## V2GaC (space group P63/mmc), As substituting for Ga, 1 in 8
SCAN+rVV10 results
density of states within about 0.4 eV of the Fermi level: 0.586 states/eV per atom

## Sc4AgZnGa2 (space group R-3m)
DFT-r2SCAN results
density of states within about 0.4 eV of the Fermi level: 0.655 states/eV per atom

## Y5Ni2As (space group Fmmm), neutral As vacancy, 32-atom cell
HSEsol results
density of states within about 0.4 eV of the Fermi level: 0.665 states/eV per atom

## AuCuSn₂ (space group P3m1)
DFT-HSE06 results
density of states within about 0.4 eV of the Fermi level: 0.297 states/eV per atom

## Sr₄GaBi (space group C2/c), In-for-Bi substitution (In_Bi), 1 in every 4 substituted
DFT-HSE06 results
density of states within about 0.4 eV of the Fermi level: 0.537 states/eV per atom

## Ta₃W₂N₅ (space group P-6m2)
r2SCAN+SOC results
density of states within about 0.4 eV of the Fermi level: 0.345 states/eV per atom

## Ti2WAl (space group Fm-3m)
rev-vdW-DF2 results
remark: doubtful: the average over energy may be far from the value at the Fermi level itself, and can even change the other way
density of states within about 0.4 eV of the Fermi level: 0.686 states/eV per atom

## Hf₂GaC (space group R3m), Ge-for-Ga substitution (Ge_Ga), 1 in every 7 substituted
DFT-PBEsol results
density of states within about 0.4 eV of the Fermi level: 0.335 states/eV per atom

## CrZr₂TaC₄ (space group Cmmm), neutral C vacancy (V_C) (next to 1 Cr, 1 Ta and 4 Zr), calculated in a cell of 32 atoms
HISS results
density of states within about 0.4 eV of the Fermi level: 0.106 states/eV per atom
spin polarisation near the Fermi level: -24.79 %
net spin moment of the cell: 10.61 μB
largest spin moment on one atom: 2.786 μB

## YFeC (space group P4₂/mmc), Sr-for-Y substitution (Sr_Y), 1 in every 8 substituted
BLYP results
density of states within about 0.4 eV of the Fermi level: 0.888 states/eV per atom
spin polarisation near the Fermi level: -37.69 %
largest spin moment on one atom: 1.268 μB

## Zr₈C₄O (space group P-4m2), Si-for-C substitution (Si_C) (site 3 of 3), 1 in every 8 substituted
DFT-r2SCAN results
density of states within about 0.4 eV of the Fermi level: 0.505 states/eV per atom

## La₂YSb₂ (space group P4/mbm), neutral C in an interstitial position (Cᵢ), calculated in a cell of 30 atoms
DFT-HSE06 results
density of states within about 0.4 eV of the Fermi level: 0.553 states/eV per atom

## Nb₅S₄ (space group I4/m)
rMS-RPBEl results
density of states within about 0.4 eV of the Fermi level: 0.483 states/eV per atom

## Zr5Si3 (space group Fmmm)
TM results
density of states within about 0.4 eV of the Fermi level: 0.948 states/eV per atom

## TiRu₄Al₃ (space group I4/mmm)
DFT-HSE06 results
density of states within about 0.4 eV of the Fermi level: 0.534 states/eV per atom

## Rh₂AgZn₃ (space group Cmmm), neutral Ag-on-Zn antisite defect (Ag_Zn) (14-fold site), calculated in a cell of 24 atoms
DFT-r2SCAN results
density of states within about 0.4 eV of the Fermi level: 0.232 states/eV per atom